Simulation summary

tetragonal W$_{3}$ZrGeSi$_{7}$ (I4mm, #107), at the lattice parameters of W$_{3}$MoGeSi$_{7}$ / GGA-PBE / mean nearest-neighbour (NN) spacing 2.611 angstrom / Zr-site bond length averaged over the 10 nearest neighbours 2.661 angstrom
cubic Pb$_{4}$C$_{3}$Ge (P$\bar{4}$3m, #215), -1.5% strain applied along the [110] axis / GGA-PBE / D$_{calc}$ 8.785 g/cc / mean nearest-neighbour (NN) spacing 2.405 angstrom / shortest center-to-vertex distance in the Ge coordination polyhedron 2.606 angstrom / distance from Ge to its farthest first-shell neighbor 2.610 angstrom / ⟨ε$_{⊥}$⟩ 0.406 %